- hexagonal lanthana (space group P-3m1, trigonal), Sr-H pair (Sr_La–Hᵢ), charge state 0: r²SCAN mean Bader charge per atom for 2 O atoms lying 1.9 Å from the defect center -1.40 e, Bader charge on a single O atom at 2.4 Å from the defect centre -1.38 e, Bader charge on a single O atom at 3.0 Å from the defect centre -1.44 e, Bader charge on a single O atom at 3.1 Å from the defect centre -1.38 e, Bader charge on a single La atom at 3.2 Å from the defect centre 2.08 e, Bader charge on a single O atom at 3.3 Å from the defect centre -1.45 e
- HZO (space group Pc, monoclinic), W-vacancy pair (W_Hf–V_O), polar o-phase, (001) planes stacked Hf/Zr/Hf/Zr, q = +2, O site with 2 × d(Hf–O) of 2.13–2.25 Å and 2 × d(Zr–O) of 2.13–2.26 Å: r²SCAN (remark: the ground state's spin is unsure) mean Bader charge per atom for 2 O atoms lying 2.0 Å from the defect center -1.31 e, Bader charge on a single O atom at 2.1 Å from the defect centre -1.31 e, partial charge q from Bader analysis of one O atom 2.6 Å away from the defect center, the lower in signed value of 2 types there -1.27 e, Bader charge on a single O atom at 2.6 Å from the defect centre, the higher of 2 distinct values there -1.18 e, mean Bader charge per atom for 2 Zr atoms lying 2.7 Å from the defect center 2.58 e, Bader charge on a single O atom at 2.9 Å from the defect centre -1.26 e
- (001)-oriented monoclinic HfO₂ after surface hydroxylation (7.6 × 10¹⁴ OH/cm² in bridging sites), surface O atom (bonded to H and 2 Hf, and to Hf of the adsorbate; level with the adsorbate-free surface's top heavy atom) beside the adsorbed product of the step O-Hf(C5H5)(NMe2)2* + H2O → O-Hf(C5H5)(NMe2)(OH)* + HNMe2 (earlier: HfCp(NMe2)3 binds at O-H and loses NMe2 as HNMe2), areal coverage of 0.95 per square nanometer: r²SCAN on r²SCAN+rVV10 geometries (remark: the product may have lower forms) ground-state q_Bader(O) -1.31 e, Bader charge on core-ionised O, counting the hole's positive charge -0.86 e
- m-zirconium dioxide, Cl-Ta pair (Cl_O–Ta_Zr), charge -2, on the O site with 3 Zr at 2.05 to 2.16 Å, atom: O with 3 Zr at 2.04 to 2.34 Å and 1 Ta at 2.18 Å, 2.2 Å from the defect: r²SCAN O Bader charge q (ground state) -1.33 e, Bader charge difference Δq of O (defective minus pristine crystal) 0.03 e
- cubic scandia (space group Ia-3, cubic), N-Zr pair (N_O–Zr_Sc), Sc site (6 × O, 2.08–2.16 Å), q = -2: r²SCAN Bader charge on a single O atom at 2.8 Å from the defect centre -1.39 e, Bader charge on a single O atom at 3.2 Å from the defect centre -1.39 e, Bader charge on a single O atom at 3.3 Å from the defect centre -1.38 e, mean Bader charge per atom for 2 O atoms lying 3.4 Å from the defect center -1.38 e, Bader charge on a single Sc atom at 3.5 Å from the defect centre 2.06 e, mean Bader charge per atom for 2 Sc atoms lying 3.6 Å from the defect center 1.91 e
- hydroxylated (0001) surface of α-Al₂O₃ with a bridging OH density of 15.3 nm⁻², surface O atom (bonded to 2 Al, and to Zr of the adsorbate; level with the adsorbate-free surface's top heavy atom; one of 3 alike) beside the adsorbed product of the step O-H* + (O)2ZrCl2* → (O)3ZrCl* + HCl (earlier: ZrCl4 binds at O-H and loses Cl as HCl, then the grafted group loses Cl as HCl to another O-H), areal coverage of 0.73 per square nanometer: r²SCAN on r²SCAN+rVV10 geometries (remark: the product may have lower forms) ground-state q_Bader(O) -1.44 e, Bader charge on core-ionised O, counting the hole's positive charge -0.86 e, spread of the O 1s initial-state shifts across like atoms (highest minus lowest) 0.13 eV
- silanol-terminated SiO₂ (α-cristobalite, (101) face) with 4.9 single ≡Si–OH sites per nm², surface O atom (bonded to H and Si, and to W of the adsorbate; donating an H bond to O; 0.1 Å below the adsorbate-free surface's top heavy atom) beside the adsorbed product of the step O-WCl4* + AlHMe2 → O-WHCl3* + AlMe2Cl (earlier: WCl5 binds at O-H and loses Cl as HCl), areal coverage of 0.61 per square nanometer: r²SCAN on r²SCAN+rVV10 geometries (remark: the product may have lower forms) ground-state q_Bader(O) -1.47 e, Bader charge on core-ionised O, counting the hole's positive charge -1.04 e
- cubic yttria (space group Ia-3, cubic), N-vacancy pair (N_O–V_Y), Y site (6 × O, 2.25–2.33 Å), q = +2: r²SCAN Bader charge on a single O atom at 2.0 Å from the defect centre -0.75 e, Bader charge on a single O atom at 2.1 Å from the defect centre -0.74 e, mean Bader charge per atom for 2 O atoms lying 2.7 Å from the defect center -1.43 e, mean Bader charge per atom for 2 Y atoms lying 3.3 Å from the defect center 2.16 e, Bader charge on a single O atom at 3.3 Å from the defect centre -1.47 e, Bader charge on a single Y atom at 3.4 Å from the defect centre 2.16 e
- zinc oxide, In-Li pair (In_Zn–Li_Zn), charge state 0: r²SCAN Bader charge on a single O atom at 1.2 Å from the defect centre -1.27 e, Bader charge on a single O atom at 2.0 Å from the defect centre -1.30 e, mean Bader charge per atom for 2 O atoms lying 2.7 Å from the defect center -1.27 e, Bader charge on a single Zn atom at 2.8 Å from the defect centre 1.26 e, mean Bader charge per atom for 2 O atoms lying 3.1 Å from the defect center -1.29 e, Bader charge on a single O atom at 3.5 Å from the defect centre -1.27 e
- MgO (space group Fm-3m), B on Mg's site next to Ga on Mg's site, charge +2: r²SCAN mean Bader charge per atom for 2 O atoms lying 3.7 Å from the defect center -1.60 e, Bader charge on a single Mg atom at 4.2 Å from the defect centre 1.67 e, Bader charge on a single O atom at 4.4 Å from the defect centre -1.67 e
- OH/H-terminated GaAs(110) (one OH on each top-layer Ga, one H on each top-layer As), surface O atom (bonded to H and Ga, and to In of the adsorbate; level with the adsorbate-free surface's top heavy atom) beside the adsorbed product of the step O-H* + InMe3 → O-InMe2* + CH4, areal coverage of 0.74 per square nanometer: r²SCAN on r²SCAN+rVV10 geometries (remark: the surface is metastable, as it has a lower form; the product may have lower forms) ground-state q_Bader(O) -1.35 e, Bader charge on core-ionised O, counting the hole's positive charge -0.85 e
- hydroxyl-terminated beta-Ga₂O₃ (010) surface carrying 5.8 OH/nm² at terminal sites and 5.8 OH/nm² at bridging sites, O atom (in C4H10GaO3; bonded to C and O) of the adsorbed product of the step O-GaEt2* + O3 → O-GaEt(CH2CH2-OOOH)* (earlier: GaEt3 binds at O-H and loses Et as C2H6), areal coverage of 0.73 per square nanometer: r²SCAN on r²SCAN+rVV10 geometries (remark: the product may have lower forms; less sure, as electrons probably drifted into a level that the hole pulls down) Bader charge on core-ionised O, counting the hole's positive charge -0.37 e, core-hole-induced increase in the adsorbate's Bader electron count (overestimates CT) 0.16